We ran r2SCAN meta-GGA on an excess oxygen atom in a-Ta39Al14N47 (arithmetic mean over the sampled cells, lowest-energy position) (remark: a most stable site has a host atom moved to another place, and a lower one may have been missed; a learned potential made the glass) and found that its nearest-neighbour distance of O is 1.78 Å and its number of nearest neighbours of O is 3.7.